Simulation summary

Li4TiS4 (I-42m, No. 121) / r²SCAN / formation enthalpy -1.50 eV/atom
LuIrH6 (R-3m, No. 166) / PBE / formation enthalpy -0.31 eV/atom
Mo3Fe2GeN (Fd-3m) / LDA / formation enthalpy -0.41 eV/atom
ScAlC (P4/nmm, No. 129) / r²SCAN / formation enthalpy -0.51 eV/atom
YXeBr3 (I4_132, No. 214) / r2SCAN+rVV10 / formation enthalpy -1.74 eV/atom
Na2TiCl4 (Pbam, No. 55) / r²SCAN / formation enthalpy -1.95 eV/atom
Ta4NbC3Sb (P-3m1, No. 164) / r2SCAN+rVV10 / formation enthalpy -0.62 eV/atom
Ba2AlRuO6 (Fm-3m, No. 225) / r²SCAN / formation enthalpy -2.54 eV/atom
CrO(OH) (Pca2_1, No. 29) / r2SCAN+rVV10 / formation enthalpy -1.98 eV/atom [lab value: Cr2O3(H2O) (phase not stated): formation enthalpy -358 kcal/mol (298 K)]
CsCu3S2 (P-3m1, No. 164) / r²SCAN / formation enthalpy -0.62 eV/atom
Na3IrH4 (I4/mmm) / r²SCAN / formation enthalpy -0.32 eV/atom
CsTbCdTe3 (Cmcm) / r²SCAN / formation enthalpy -1.32 eV/atom
As (R-3m) / r²SCAN / formation enthalpy 0.00 eV/atom [lab value: As (yellow): formation enthalpy 14.6 kJ/mol (relative to gray arsenic)]
BiI3-type CrCl3 / r2SCAN+U / formation enthalpy -1.42 eV/atom [lab value: CrCl3 (hexagonal): formation enthalpy -563.2 kJ/mol, or -1.459 eV/atom (298 K)]
Bi2ScO4Cl (P4/mmm, No. 123) / r2SCAN+rVV10 / formation enthalpy -2.21 eV/atom
BaMg2As2 (I4/mmm, No. 139) / HSE06 / formation enthalpy -1.06 eV/atom